Simulation summary

We ran DFT-LDA on a substitutional Pb impurity at the In site (site 2 of 3) in Al4As5In3Sb2 (space group Cm, #8) (1 in 9) (remark: doubtful) and found that its total spin moment ms of the cell is 0.000 μ_B and its maximum local spin moment is 0.000 μ_B.
We ran r2SCAN meta-GGA on Zr substituting for V in Rb2VMnF6 (space group Fm-3m) (1 in 4) and found that its a-axis lattice constant is 8.476 angstrom and its ΔV/V (per-atom volumes) is 2.720 %.